CuAgGaAlO₄ (space group I4̄) | SevenNet-0 (machine-learned potential) (remark: doubtful: the cell and its end members may not have kept one structure) | E_mix (ref. Ag₂GaAlO₄ and Cu₂GaAlO₄, both I4̄): 16.20 meV atom⁻¹